Calculated properties

We ran r2SCAN meta-GGA on Ba2GeSiP4 (Cmc21) and found that its density is 3.87 g/cm³ and its cohesive energy is 4.01 eV/atom. We ran r2SCAN meta-GGA on CuPd<sub>2</sub>F<sub>6</sub> (Pbca) and found that its density is 6.07 g/cm³, its energy above competing phases is 13 meV/atom and its cohesive energy is 3.47 eV/atom. We ran r2SCAN meta-GGA on SrAl<sub>3</sub>B (P4mm) and found that its density is 3.06 g/cm³, its energy above competing phases is 29 meV/atom, its cohesive energy is 4.05 eV/atom and its states at Fermi level is 0.20 per eV per atom. When Mo<sub>5</sub>Re<sub>3</sub>O<sub>24</sub> (P1) is calculated with r2SCAN+U, the density is 5.58 g/cm³, the energy above competing phases is 19 meV/atom and the states at Fermi level is 0.18 per eV per atom.